With HSE06, we obtain for Sc5PdIn4 (#123) (cell parameters taken from Sc5PdGe4) a mean density of states in a window of roughly ±0.2 eV centred on E_F of 0.408 states/eV per atom.
With LDA, we obtain for NbSn2S6 (#12) a mean density of states in a window of roughly ±0.2 eV centred on E_F of 0.232 states/eV per atom.
Calculations on ordered Nb0.8Ta0.2W (#123) with r2SCAN yield a mean density of states in a window of roughly ±0.2 eV centred on E_F of 0.671 states/eV per atom.
With HSE06, we obtain for LaMnSiN (#129) (-3.6% uniaxial deformation along [001]) a mean density of states in a window of roughly ±0.2 eV centred on E_F of 0.234 states/eV per atom, an electron spin polarization in an energy window around E_F of 25.75 % and a max. atomic spin moment m_s of 3.057 μB.
Calculations on Y3AgO (#127) with HSE06 yield a mean density of states in a window of roughly ±0.2 eV centred on E_F of 0.546 states/eV per atom.
With r2SCAN, we obtain for CaLaRu4Ge4 (#123) a mean density of states in a window of roughly ±0.2 eV centred on E_F of 0.447 states/eV per atom, a Hill-averaged shear modulus G_H of 60.63 GPa, a Young's modulus (Voigt–Reuss–Hill average) of 155.2 GPa, a C11 of 216.8 GPa, a C12 of 91.48 GPa and a C13 of 74.64 GPa.
With LDA, we obtain for BaCuO2 (barium cuprate) (#129) a mean density of states in a window of roughly ±0.2 eV centred on E_F of 0.644 states/eV per atom and a max. atomic spin moment m_s of 0.000 μB.
With rev-vdW-DF2, we obtain for Hf3S5Te (#156) (ε_biax = +3.6% in the (0001) plane) a mean density of states in a window of roughly ±0.2 eV centred on E_F of 0.227 states/eV per atom, a strain energy of 23.35 meV per atom and a ⟨σ_∥⟩ (tension positive) of 4.422 GPa.
With TASK, we obtain for TiSTe (#156) a mean density of states in a window of roughly ±0.2 eV centred on E_F of 0.325 states/eV per atom.
With r2SCAN, we obtain for Nb2VAu2 (#139) a mean density of states in a window of roughly ±0.2 eV centred on E_F of 0.733 states/eV per atom.
With WC, we obtain for Au2CuP (#123) a mean density of states in a window of roughly ±0.2 eV centred on E_F of 0.407 states/eV per atom.
Calculations on CoNiAl3 (#44) (ε_biax = -1% in the (100) plane) with r2SCAN yield a mean density of states in a window of roughly ±0.2 eV centred on E_F of 0.572 states/eV per atom, a strain energy of 2.467 meV per atom and a ⟨σ_∥⟩ (tension positive) of -2.934 GPa.